Q: What does HSE06+BSE give for Al3P2As (P6_3mc, No. 186)?
A: The RI at 589 nm (incl. excitons) is 3.153.

Q: What does rev-vdW-DF2 give for the Fe-Be compound FeBe3 (P4/mmm, No. 123) (-0.8% uniaxial deformation along [110]) (remark: not the ground state)?
A: The electronic density of states near the Fermi level (within about 0.4 eV) is 0.532 states/eV per atom, the highest spin magnetic moment among all atomic sites is 0.971 μ_B, the elastic strain energy is 0.427 meV atom⁻¹ and the axial stress under uniaxial loading (tensile positive) is -2.218 GPa.

Q: What does MACE-MPA-0 (machine-learned potential) give for AlPOTeSe2 (P1, No. 1)?
A: The formation energy from the elements is -0.8 eV per atom.

Q: What does HSE12s+SOC give for BaPt2Ni (R-3m)?
A: The electronic density of states near the Fermi level (within about 0.2 eV) is 0.415 states/eV per atom and the mean Fermi velocity ⟨v_F⟩ is 3.811 10⁵ m/s.

Q: What does DFT (PBEsol) give for the potassium barium ruthenium oxide KBaRu2O6 (Pmmm, No. 47)?
A: The min. optical phonon freq. at Γ (imag. as negative) is 125.2 cm⁻¹.

Q: What does DFT (PBEsol) give for cubic SrF2 (Fm-3m, No. 225) (remark: doubtful: two programs disagree under PBEsol)?
A: The direction-averaged lattice contribution to the thermal conductivity at room temperature is 8.046 W/(m K) and the average κ_L at room temperature (isotopically pure) is 8.057 W/(m K).
In experiments on it, the thermal conductivity is 0.1 W/(cm K).

Q: What does r2SCAN meta-GGA give for Zn2Ga2Sn2Sb5As (C2, No. 5)?
A: The avg. NN distance at the As site (4 neighbors) is 2.621 angstrom.

Q: What does optB88-vdW give for YRhBC (P4/nmm, No. 129)?
A: The formation energy from the elements is -0.6 eV per atom.

Q: What does MACE-MPA-0 (machine-learned potential) give for Al2Ga2P3As (Fmm2, No. 42)?
A: The highest Γ-point phonon frequency of the simulation cell is 410.3 cm⁻¹.

Q: What does r2SCAN meta-GGA give for ordered Ba0.5Ca0.5Au (P4/mmm, No. 123)?
A: The c-axis resistivity–mean free path product is 14.57 10⁻¹⁶ Ω m².

Task: estimate the TPSS result for AlCo2Ga (Fm-3m).
Answer: mean atomic volume 11 Å^3/atom

Task: estimate the HSE06 hybrid DFT result for Na2LiInI4 (I4/mmm).
Answer: calculated bandgap energy 2.2 eV

Q: What does DFT (PBEsol) give for AgSbSe2S (Cmc2_1, No. 36)?
A: The mean atomic volume is 23 Å^3/atom.

Task: estimate the PET-OMat-S (machine-learned potential) result for AgCuHgSiS4 (I-4, No. 82).
Answer: formation energy from the elements -0.4 eV per atom

Task: estimate the HSE06 hybrid DFT result for the calcium gold arsenide CaAuAs (P-6m2, No. 187) (+4.5% uniaxial deformation along [1-100]).
Answer: mean atomic volume 23 Å^3/atom

Task: estimate the r2SCAN meta-GGA result for D019 Ti3In (P63/mmc) (remark: without LO-TO splitting).
Answer: highest phonon wavenumber at q = 0 (without LO–TO splitting) 270 cm⁻¹

Task: estimate the DFT (PBEsol) result for the Sc-Co-Pb compound ScCo2Pb (Fm-3m, No. 225).
Answer: min. optical phonon freq. at Γ (imag. as negative) 168.4 cm⁻¹

Q: What does vdW-DF give for the barium iron niobium oxide Ba3FeNb2O9 (P-3m1, No. 164)?
A: The electronic density of states near the Fermi level (within about 0.4 eV) is 0.185 states/eV per atom, the DOS spin polarization near E_F is -98.92 % and the highest spin magnetic moment among all atomic sites is 3.689 μ_B.

Q: What does MGGAC give for MgZn2STe2 (Imm2, No. 44)?
A: The calculated bandgap energy is 2.3 eV.

Task: estimate the r2SCAN+D4 result for wurtzite CdO (P63mc) (+1.5% biaxial strain in the (10-10) plane).
Answer: calculated bandgap energy 0.2 eV
As measured, unstrained CdO (Fm-3m) has an optical gap of 2.1 eV (mostly optical data, may exceed electronic gap).

Task: estimate the HSE06 hybrid DFT result for the magnesium zinc scandium oxide MgZnSc4O8 (R3m, No. 160) (at the lattice parameters of MgZnGa4O8).
Answer: calculated bandgap energy 5.7 eV

Q: What does r2SCAN meta-GGA give for BaO4Br2 (Ccce, No. 68)?
A: The mean high-frequency relative permittivity is 3.161 and the static refractive index n(0) averaged over directions is 1.778.

Task: estimate the r2SCAN meta-GGA result for B2PN (Amm2, No. 38) (remark: doubtful: it includes the strain energy of another functional's geometry).
Answer: energy of mixing ΔE_mix (reference states: BN and BP, both in space group Fmm2) 428.8 meV atom⁻¹

Q: What does HISS give for the Ca-Pd-Cu compound CaPdCu2 (R3m, No. 160)?
A: The electronic density of states near the Fermi level (within about 0.2 eV) is 0.292 states/eV per atom and the mean Fermi velocity ⟨v_F⟩ is 9.293 10⁵ m/s.